When the selenium self-interstitial in Y2ZnSe4 spinel (under the most favorable growth conditions for the defect) is calculated with r²SCAN+rVV10 with HSE06 band edges, the defect formation energy ΔH_D,q (q = +2, E_F = E_V) is 1.13 eV, the defect formation energy ΔH_D,q (q = +1, E_F = E_V) is 1.35 eV and the defect formation energy ΔH_D,q (q = 0, E_F = E_V) is 1.70 eV.